First-principles data

We ran LAK on r2SCAN geometries on an In atom (bonded to 5 O; 3.93 Å from the defect) at interstitial H (charge -1; as a hydroxyl; nearest metals In at 2.5 Å, In at 2.6 Å, In at 2.8 Å, In at 3.0 Å and In at 3.3 Å) in a-InGaO (In:Ga = 3:1) (remark: such values missed their lab check, which had only other elements; a learned potential made the glass; it may ionize in a larger cell; metals trap two of the electrons, and in HSE06 such forms are almost never as stable as charge +1) and found that its ¹¹⁵In quadrupolar coupling constant C_Q is -150 MHz. When an In atom (bonded to 6 O; 3.85 Å from the defect) at an O vacancy (charge +2; the missing O was bonded to 4 In; nearest metals In at 2.3 Å, In at 2.4 Å, In at 2.5 Å, In at 2.8 Å and In at 3.0 Å) in amorphous In-Ga oxide (In:Ga = 2:1) is calculated with r²SCAN (remark: such values missed their lab check, which had only other elements; a learned potential made the glass; the sign means little, as η is near 1), the ¹¹⁵In quadrupolar coupling constant C_Q is -260 MHz and the quadrupole asymmetry parameter η is 0.94. When an In atom (bonded to 6 O; 2.57 Å from the defect) at an O vacancy (charge +2; the missing O was bonded to 4 In; nearest metals In at 2.4 Å, In at 2.4 Å, In at 2.5 Å, In at 2.6 Å and Zn at 3.7 Å) in a-InZnO (In:Zn = 5:1) is calculated with r²SCAN (remark: such values missed their lab check, which had only other elements; a learned potential made the glass), the ¹¹⁵In quadrupolar coupling constant C_Q is -158 MHz and the quadrupole asymmetry parameter η is 0.85. We ran r²SCAN on an In atom (bonded to 4 O; 3.79 Å from the defect) at an O vacancy (charge 0; the missing O was bonded to 3 In and 1 Zn; nearest metals In at 1.6 Å, In at 2.1 Å, In at 2.4 Å, Zn at 2.7 Å and In at 3.7 Å) in amorphous In-Zn oxide (In:Zn = 2:1) (remark: such values missed their lab check, which had only other elements; a learned potential made the glass; it may ionize in a larger cell; the sign means little, as η is near 1) and found that its ¹¹⁵In quadrupolar coupling constant C_Q is -252 MHz and its quadrupole asymmetry parameter η is 0.92.